According to RPBE, Mg diffusion along the Σ11 (113)[1-10] symmetric tilt grain boundary in fcc Ir (remark: the same calculation in r2SCAN missed its lab check) has a migration energy of the Mg–vacancy pair on Ir sites along [1-10] of 1.73 eV and a migration energy of the Mg–vacancy pair on Ir sites along [33-2] of 2.61 eV.